DFT results

At the r²SCAN with independent particles and HSE06's gap level, vacancy-ordered double perovskite rubidium hexabromopalladate shows a maximum theoretical power conversion efficiency (PCE) of a solar absorber layer 50 nm thick of 11.8 %.
According to r²SCAN with independent particles and HSE06's gap, Ge2SeS in Pmc21 has a maximum theoretical power conversion efficiency (PCE) of a solar absorber layer 50 nm thick of 9.2 %.